BiCuO3, (001) slab, about 13 Å thick (on the ordered crystal's own axes)
functional: HSE06
calculated smallest direct gap: 1.938 eV

AlGa5N6 in Pmm2, #25, neutral vacancy on the Ga sublattice (site 2 of 3), 48-atom cell, from the pure elements
functional: r2SCAN+D4
formation energy: 7.65 eV

Co6Cr2MnGe3 in C2/m, #12
functional: PET-OMat-S (machine-learned potential)
formation energy: -0.10 eV/atom

Co2LaB2(100) surface in I4/mmm, #139, 7.1 Å film
functional: PET-MAD-S 1.6 (machine-learned potential)
surface energy: 2.29 J/m2

La2MnIr4As3 in C222, Pb substituting for As (4-fold site), 1 in 9
functional: PBEsol
remark: not the ground state; doubtful: it relaxed to a cell whose proportions differ from the given one's by over 8%
density of states within about 0.4 eV of the Fermi level: 0.608 states/eV per atom
spin polarisation near the Fermi level: -5.78 %
net spin moment of the cell: 10.86 μB
largest spin moment on one atom: 3.447 μB

CsTe4 in P21/c
functional: TASK
calculated widest gap near the Fermi level: 0.932 eV
calculated gap between filled and empty levels: 0.932 eV

Ge3Cl8 in P2_1/c, #14
functional: DD-RSH-CAM+SOC
calculated band gap: 3.56 eV

scheelite WSrO4 in I4_1/a, #88, Mn atom occupying a W lattice site, 1 in 8
functional: r2SCAN+rVV10
remark: doubtful
calculated widest gap near the Fermi level: 1.609 eV

IrRhCoAl3 in P4mm, (110) surface, 6.2 Å film
functional: HSEsol
density of states within about 0.2 eV of the Fermi level: 0.248 states/eV per atom
spin polarisation near the Fermi level: -21.02 %
largest spin moment on one atom: 1.722 μB

SrY2Al9 in R-3m, Ba substituting for Sr, 1 in 4
functional: r2SCAN+SOC
substitution energy: 0.11 eV

GaAgPd2 in P4/mmm, #123
functional: PBEsol
volume: 14.8 Å³/atom

khatyrkite (CuAl2), neutral vacancy on the Cu sublattice, 24-atom cell, Al-rich
functional: r²SCAN
formation energy: 0.67 eV

Mo2W4Nb in Fmm2, #42
functional: PBEsol
volume: 15.8 Å³/atom

ZnMgSi2As4 in Ama2, #40
functional: PBEsol
shear modulus (Hill average): 24.65 GPa
Young's modulus (Hill average): 65.36 GPa
highest zone-centre vibration of the computed cell: 442.0 cm⁻¹
Poisson's ratio (Hill average): 0.326
longitudinal speed of sound in a polycrystal: 4.840 km/s
transverse speed of sound in a polycrystal: 2.460 km/s

CuYO3 in Pnma, #62
functional: HSE06
volume: 11.3 Å³/atom

AlPt5(010) surface in Cmmm, #65, 11.7 Å film
functional: r2SCAN+SOC
work function: 5.44 eV

SnVS2Se2 in P2/m, #10, two-dimensional crystal, 2 layers
functional: rev-vdW-DF2
work function: 5.82 eV

Cs2CuAuBr6 in I4/mmm
functional: PBEsol
formation energy: -1.06 eV/atom

PdRb2H2 in I4/mmm, #139
functional: PBEsol
volume: 22.8 Å³/atom

Sn2Ni in Pnma, #62
functional: LDA
remark: doubtful: it includes the strain energy of another functional's geometry
formation energy: -0.19 eV/atom

TiHfU2Cs2Te10 in P2/m, #10
functional: HSE06
remark: doubtful: it includes the strain energy of another functional's geometry
energy of mixing from CsUTiTe5 and CsUHfTe5 in the Pmma structure: -1.672 meV/atom

Ga5In3Se6S2 in Pm, #6, Zn atom occupying a Ga lattice site (site 4 of 5), 1 in 10
functional: PET-OMat-S+D3(BJ) (machine-learned potential)
substitution energy: 0.39 eV

GeSbF5 in P1, As substituting for Sb (site 2 of 2), 1 in 4
functional: rVV10
lattice constant a: 5.812 Å
lattice constant b: 6.279 Å
lattice constant c: 7.323 Å
mean distance from the doped site to its 5 nearest neighbours: 2.150 Å
change in volume per atom: 1.314 %

SnMgSi2O6 in R3, #146, two-dimensional crystal, 1 layer
functional: r2SCAN+rVV10
remark: doubtful: it includes the strain energy of another functional's geometry
formation energy: -2.56 eV/atom